crystal & space group & theory & lowest ω$_{opt}$(Γ) (< 0 if imaginary) [cm^-1] & orientationally averaged electronic relative permittivity ε$_r$,∞ & direction-averaged n(0) & birefringence (n$_e$ − n$_o$) \\
\hline
O$_6$SiSnZn$_2$ & R3, #146 & GGA-PBEsol & 110.1 & 4.511 & 2.124 & -0.032 \\